First-principles data

crystal & system & functional & remark & log10 of the net rate per site in s⁻¹, ignoring competing reactions (150 °C) & log10 of the net rate per site in s⁻¹, ignoring competing reactions (250 °C) & log10 of the net rate per site in s⁻¹, ignoring competing reactions (350 °C) \\
\hline
amorphous SiO$_{2}$ surface with an OH density of 4.1 nm⁻² & reaction O-H* + Ru(acac)3 → O-Ru(acac)2* + Hacac (Ru(acac)3 = tris(acetylacetonato)ruthenium) at a full inhibitor layer of (dimethylamino)trimethylsilane (bound by SiMe3(NMe2) + H* → SiC3H9* + C2H7N; 2.8 per nm²), 10 Pa gas pressure, 1.45 nm² cell & transition-state theory on rev-vdW-DF2//r2SCAN+rVV10 & not checked against measurements; crowded by its periodic images; from a constrained structure, not a true saddle; one patch of a glass that a learned potential made; the final products' energy is unknown; the slab has a lower form; with estimated vibrations & -44.7 & -37.1 & -32.0 \\